pyrochlore Cd₂Re₂O₇ | DFT (r2SCAN) | density of states within about 0.4 eV of the Fermi level 0.259 states/eV per atom | spin polarisation near the Fermi level 63.06 % | largest spin moment on one atom 1.633 μB
ScAlGa2N4 (R3m) | PBE+rVV10L | mean electron mass 0.37 m_e
WTiO₄ (Cmmm) | DFT (PBEsol) | lowest optical phonon at the zone centre (negative if imaginary) 139.1 cm⁻¹
CoNi3Ge2Si2 (Pm), +3% uniaxial strain along [010] | DFT (r2SCAN) | density of states within about 0.2 eV of the Fermi level 0.285 states/eV per atom
GaB₅N₃As₃ (Cm) | DFT (PBEsol) | volume 10.5 Å³/atom
Co₄AlSi₄ (P4/mmm) | DFT (PBE) | volume 11.7 Å³/atom
MnGaSe₂Cl (P2/m) | MACE-MPA-0 (machine-learned potential) (remark: not the ground state) | energy of formation -0.48 eV/atom
Ni₂AuSn (Cmcm) | PW91 | density of states within about 0.2 eV of the Fermi level 0.524 states/eV per atom